Simulation summary

r²SCAN+rVV10 predicts that tetragonal Ag2CdSnTe4 [I-4] has a density of 5.95 g/cm^3, a signed distance to the hull of all other phases (positive above) of 19 meV/atom and an atomization energy per atom of 2.85 eV/atom.

r2SCAN meta-GGA predicts that Co at an interstitial site in tetragonal Fe2Pt [I41/amd] has a lattice volume expansion due to a single cobalt interstitial of 10.9 Å3 and a ΔM_tot of the cell on adding one Co atom of 1.28 Bohr magnetons.

r²SCAN+rVV10 gives the (110) surface of RbAlF4 [P4/mbm] an ionisation potential from a semi-local functional of 7.77 eV and an E_vac − E_CBM (semilocal DFT) of -0.44 eV.

r2SCAN meta-GGA gives trigonal Hf2TiC3 [P-3m1] (temperature: 2000, phases: crystal) a volume of the crystal at 2000 K from ab initio molecular dynamics of 12.33 Å^3/atom.

r2SCAN meta-GGA predicts that the (110) surface of orthorhombic CaCu2Si [Pnma] (remark: on (110), O next to Ca and Cu, H to Cu) has a H2O dissociated-state energy with the fragments next to each other (r2SCAN meta-GGA) of -1.98 eV.

r2SCAN meta-GGA gives monoclinic Nd5Te7 [C2/m] a Wulff shape elongation of 1.03, an ECS flatness of 1.092, a surface area fraction of the dominant form on the equilibrium crystal shape of 56 %, a ⟨γ⟩_Wulff of 0.42 J/m^2, a formation energy E_f of 5 nm NPs of -1.583 eV/atom and an equilibrium morphology sphericity of 0.86.

r2SCAN meta-GGA predicts that hexagonal Sc3NiAl3Si2 [P-62m] has a K0 of 114 GPa.

r²SCAN+rVV10 predicts that monoclinic Ca2Ag2Hg [C2/m] (face: (1 1 0)) has a surface energy of the most stable (110) termination of 0.85 J/m^2.